Task: estimate the ωB97M-V/C-PCM//B3LYP-D4 result for the aqueous oxidation of the Si-H bond of Si(OSiH3)3-H (a cluster model of silicon's native oxide) by HOCl (3 further explicit waters, etchant at 1 mol/L, multistep oxidation) (remark: this method missed its lab check; in ωB97M-V/SMD it lies below a neighboring minimum, so is no barrier from that side).
Answer: G(TS1) − G(separated reactants) for Si–O bond formation with H transfer at 25 °C 72.1 kJ/mol

Q: What does r²SCAN + spin-orbit coupling give for Ca5Pb3 (P63/mcm, No. 193) (relaxed using the r2SCAN functional)?
A: The ρλ along the a axis at constant λ is 75.2 ×10⁻¹⁶ Ω m², the product of bulk resistivity and electron mean free path for current along c, with constant mean free path is 29.7 ×10⁻¹⁶ Ω m² and the ρλ product (constant mean free path, from the direction-averaged conductivity) is 49.8 ×10⁻¹⁶ Ω m².

Q: What does rev-vdW-DF2 on r²SCAN+rVV10 geometries give for one V atom on free-standing pristine monolayer GaS (remark: not checked against measurements; assumes that the spin changes freely)?
A: The activation energy for penetration of the sheet from its lowest-energy site is 1.39 eV.

Q: What does r²SCAN+rVV10 give for an isolated slab with 6 metal-atom layers built from bulk antipolar Pbca HfO2 in the (001) orientation ((a, b, c) = (10.0, 5.2, 5.0) Å for indexing, 2:1 F-for-O exchange on both faces, 2 O replaced per face per 52 Å² cell) (remark: not checked against measurements; the k-mesh can miss a band edge)?
A: The mean IE of the two faces is 9.02 eV, the χ (mean of both faces) is 4.17 eV and the calculated bandgap energy (counting any surface states) is 4.8 eV.